r2SCAN predicts that Be2 Ga1 Ge1 La2(0001) surface (#186) has a surface energy γ of 1.42 J m-2.
HSE06 gives LaTh2Sb3Te (Cc) a theoretical band gap of 0.37 eV.
r2SCAN+rVV10 gives Cl12 Ga3 K1 Te8 (#155) a modulus of elasticity in shear of 3 GPa and a modulus of elasticity in tension of 10 GPa.
r2SCAN+U gives Cr1 Fe2 Ga1 O6 (#146) a bulk elastic modulus of 225 GPa.
UppASD on a fit to orders in HSE06 gives rutile-type PdF2 (#136) a Néel temperature used in the spin-dynamics simulation of 424 K, a f_max of the magnon dispersion at 300 K of 15.3 THz and a line width Δν of the topmost magnon mode at 300 K of 2.9 THz.
r2SCAN+U gives Ni1 O6 Sc3 (#164) (remark: the magnetic order is undecided) a max. atomic moment of 1.44 μB, a magnetization of 0.10 T, an absolute value of the spin polarization at E_F of 100 % and an energy gain of the FM state over the most stable alternative spin configuration of 0.0 meV per magnetic atom.
r2SCAN gives Ca9 O2 Sn3 (#164) a theoretical direct gap E_g^dir of 0.41 eV.
r2SCAN gives HfZr2N4 (C2/m) a formation enthalpy of -1.82 eV atom⁻¹.
r2SCAN predicts that Ca6 Li1 Ni3 O12 (#5) has a net magnetization of 0.00 μB/atom.
HSE06 fit to orders, Monte Carlo gives FeVO4 (Cc) (transition: Néel) a Néel temperature from HSE06 energy mapping of 197 K. Experimentally, FeVO4 (P-1) has a Néel temperature of 22 K (Mössbauer).
r2SCAN gives C20 Fe1 Ta1 Ti18 (#87) (remark: the magnetic order is undecided) a max. atomic moment of 2.25 μB, a magnetization of 0.00 T, an absolute value of the spin polarization at E_F of 0.00 % and an energy gain of the FM state over the most stable alternative spin configuration of -3 meV per magnetic atom.
r2SCAN+rVV10 predicts that La2TiWS6 (P-1) has a calculated density of 5.39 g/cm^3, an E_compound − E_competing phases of 108 meV atom⁻¹, a cohesive energy of 5.81 eV atom⁻¹ and a N(E_F) of 0.13 per eV per atom.
r2SCAN+U gives F1 Mn1 O4 S1 (#15) a theoretical direct gap E_g^dir of 1.34 eV.
r2SCAN predicts that Ca1 Te5 Ti2 (#8) (remark: the magnetic order is undecided) has a max. atomic moment of 0.43 μB, a magnetization of 0.01 T, an absolute value of the spin polarization at E_F of 14 % and an energy gain of the FM state over the most stable alternative spin configuration of 0.0 meV per magnetic atom.
r2SCAN+U gives Fe1 O4 Sb1 (#109) a calculated density of 6.03 g/cm^3 and an E_compound − E_competing phases of -80 meV atom⁻¹. Experiment gives Fe1 O4 Sb1 (rutile, P42/mnm) a density of 6 g/cm³ (powder).
r2SCAN gives Ir1 Mn2 Si1 (#119) a max. atomic moment of 3.48 μB, a magnetization of 0.00 T, an absolute value of the spin polarization at E_F of 0.00 % and an energy gain of the FM state over the most stable alternative spin configuration of -250.8 meV per magnetic atom.
r2SCAN+rVV10 predicts that S5 V2 Zr1 (#2) has a max. atomic moment of 1.66 μB and a magnetization of 0.00 T.
r2SCAN gives Rb6 Te14 Ti7 (#146) a calculated density of 4.97 g/cm^3, an E_compound − E_competing phases of 42 meV atom⁻¹ and a cohesive energy of 3.56 eV atom⁻¹.
r2SCAN+rVV10 gives Cr1 In2 Te6 (#164) a mean atomic volume of 29.0 A^3/atom.
r2SCAN gives the (101) surface of Li8Zn2Ni6O15 (I4/mmm) a surface energy γ of 1.31 J m-2.
r2SCAN gives Co4 Si1 Th1 (#187) a theoretical band gap of 0.00 eV.
r2SCAN+rVV10 predicts that Sb1 Te2 (#164) has a formation enthalpy of -0.04 eV atom⁻¹.
DD-RSH-CAM with spin-orbit coupling gives NbPO5 (C2/c) a theoretical difference between the lowest direct and fundamental band gaps (E_dir − E_g) in DD-RSH-CAM of 0.09 eV.
r2SCAN predicts that Ca3MnGe4As2 (P-3m1) has a bulk elastic modulus of 53 GPa.
r2SCAN predicts that B1 N3 Zn3 (#159) has a net magnetization of 0.00 μB/atom.
r2SCAN+rVV10 predicts that Ir1 S2 (#227) has a calculated density of 7.39 g/cm^3, a cohesive energy of 4.88 eV atom⁻¹ and a N(E_F) of 1.154 per eV per atom. Measurements on Ir1 S2 (Pnma) find a cohesive energy of 4.77 eV per atom. Measurements on Ir1 S2 (orthorhombic, Pnma) find a density of 8.43 g/cm³.
r2SCAN gives Ag1 Al1 O6 Ti2 (#12) a theoretical band gap of 1.55 eV.
r2SCAN+rVV10 predicts that Bi1 Nb1 O5 Sr1 (#14) has a formation enthalpy of -2.60 eV atom⁻¹.
r2SCAN gives Al1 Ca1 Ge3 (#129) a calculated density of 4.43 g/cm^3, an E_compound − E_competing phases of 274 meV atom⁻¹, a cohesive energy of 3.60 eV atom⁻¹ and a N(E_F) of 0.37 per eV per atom.
r2SCAN predicts that Au3 O6 Y1 (#15) has a mean atomic volume of 14.0 A^3/atom.
r2SCAN gives the (2-1-16) surface of CaRhF6 (R-3) a surface energy γ of 0.45 J m-2.
r2SCAN predicts that B1 ScAs has a calculated density of 4.85 g/cm^3, an E_compound − E_competing phases of -408 meV atom⁻¹, a cohesive energy of 5.04 eV atom⁻¹ and a N(E_F) of 0.11 per eV per atom. Experiment gives ScAs (Fm-3m) a cohesive energy of 945 kJ/mol (heats of formation).